Calculated properties

r²SCAN+rVV10 run on orthorhombic Cu2Rb3I5 (Immm) finished: effective mass of electrons = 0.39 m_e
vdW-DF2 run on RbCsMgBr2Cl2 (I4mm) finished: effective mass of electrons = 0.38 m_e
DFT (PBEsol) run on monoclinic Y4CdSe7 (Cm) finished: effective mass of electrons = 0.63 m_e
HSE06 hybrid DFT run on rhombohedral Al5As4Sb (R3m) finished: effective mass of electrons = 0.32 m_e
r²SCAN+D3(BJ) run on monoclinic Bi4Se4Br3Cl (Cm) finished: effective mass of electrons = 0.35 m_e
r2SCAN meta-GGA run on orthorhombic Al3NPAs (Imm2) finished: effective mass of electrons = 0.22 m_e
AM05 run on monoclinic CdNaRbO2 (C2/m) finished: effective mass of electrons = 0.28 m_e
mBEEF run on NaLi2KI4 (I-42m) finished: effective mass of electrons = 0.42 m_e